Computed values

| formula | symmetry | theory | magnetization M [Bohr magnetons per atom] |
|---|---|---|---|
| monoclinic potassium scandium telluride KSc2Te4 | P2/m | r2SCAN | 0.00 |
| tetragonal intermetallic Zr2Nb5Pb | P4/mmm | r2SCAN | 0.00 |
| triclinic La2W2O9 | - | HSE06 | 0.00 |
| FeB-type HfSi | Pnma | r2SCAN | 0.00 |
| Zn11SiSb9As | P1 | r2SCAN | 0.00 |
| rhombohedral Mg4ZnGe4Te9 | R3m | r2SCANh | 0.00 |
| monoclinic magnesium platinum oxide MgPt3O6 | C2/m | HSE06 | 0.00 |
| AgScSeS | R3m | r2SCAN+rVV10 | 0.00 |